Calculated properties

| Compound | Space group | Method | Net magnetic moment [μB per atom] |
|---|---|---|---|
| Rh3Fe2Sr | P6/mmm | r2SCAN | 1.33 |
| Ni3Fe4 | P6/mmm | r2SCAN | 1.93 |
| Ga6Fe2Sc3 | Pnma | r2SCAN | 0.00 |
| VTa2CeO8 | C2/m | r2SCAN+U | 0.25 |